Computed values

rhombohedral CoPt2Al4(10-11) (R-3m), 10.7 Å thick film by PET-OMat-S (machine-learned potential) -> surface energy γ 1.66 J/m2
monoclinic CsLi2H3O3 (P21/m), Rb_Cs center, site fraction 1/4 by HSE06 -> calculated widest gap in the density of states around EF 5.982 eV, calculated energy gap between occupied and unoccupied states 5.982 eV
cubic Ca8Rh(111) (Fm-3m), 12.7 Å thick film by r²SCAN (remark: doubtful) -> electronic density of states near the Fermi level (within about 0.2 eV) 0.931 states/eV per atom
orthorhombic UFe2CSi (Cmcm) by HSE06 (remark: doubtful: it includes the strain energy of another functional's geometry) -> E_f -0.02 eV per atom
orthorhombic ordered Cd0.875Zn0.125S (Imm2), neutral V_Cd center (site 4 of 4), periodic cell with 32 atoms by r²SCAN -> average outward displacement of the defect's nearest neighbors 0.107 angstrom, maximum host-atom displacement Δr_max 0.120 angstrom
MgNi2In (P4/mmm), Cu substituting for Mg, 1 in 8 by SevenNet-0 (machine-learned potential) -> substitutional energy 0.58 eV
ferroelectric lithium niobate, Br_O center, site fraction 1/24 by r²SCAN -> substitutional energy 5.03 eV
orthorhombic YScN2 (Pmmm), neutral V_Sc center (site 2 of 2), periodic cell with 24 atoms by LDA -> calculated widest gap in the density of states around EF 0.491 eV, calculated energy gap between occupied and unoccupied states 0.000 eV
rhombohedral Sn2PtS6 (R-3), 2D sheet, 1-layer slab by HSE06+D3 -> ionization potential (IP) 7.40 eV
orthorhombic ZrZnInAl (Pmmm), neutral V_In center, periodic cell with 32 atoms by GGA-PBEsol -> electronic density of states near the Fermi level (within about 0.4 eV) 0.305 states/eV per atom
orthorhombic CaTiN2 (Pmmn), Se_N center (6-fold site), site fraction 1/16 by r²SCAN -> substitutional energy 0.58 eV
tetragonal TiNi4 (I4/m) by r²SCAN -> lattice parameter a 5.639 angstrom, unit-cell parameter c 3.550 angstrom, D_calc 8.315 g cm⁻³, average nearest-neighbor distance 2.453 angstrom, Ti–neighbour distance averaged over the 12 closest atoms 2.533 angstrom